HISS gives an H-decorated As vacancy near the Al2O3 interface on the As-terminated In0.5Ga0.5As(001) surface (1.1 Å into the In0.5Ga0.5As from interface 1, the upper As-terminated (001) face of In0.5Ga0.5As against Al2O3) (remark: one site in one model; one charge is only metastable; the same calculation in HSE06 missed its lab check) a transition level above valence band of In0.5Ga0.5As (+2/+1) of 0.96 eV.